DFT results

[EAM (force field)] ordered TiMo0.5W0.5Ag3Al3 (space group No. 69), [010] axis strained uniaxially by -2.4%: elastic strain energy = 1.338 meV per atom, applied uniaxial stress (σ > 0 for tension) = -1.018 GPa
[HSE06 hybrid DFT] P2-type sodium cobalt oxide, +3% [1-100]/[0001] shear strain: elastic strain energy = 1.664 meV per atom, shearing stress = 1.844 GPa
[DFT-LDA] Bi2AlS4I (space group No. 12), +2% equibiaxial strain in (001): elastic strain energy = 4.940 meV per atom, average in-plane normal stress (+ tensile, − compressive) = 1.694 GPa
[DFT (PBEsol)] ordered SrHf0.5Ti0.5O3 (space group No. 87), +4.5% [001]/[110] shear strain: elastic strain energy = 6.572 meV per atom, shearing stress = 4.075 GPa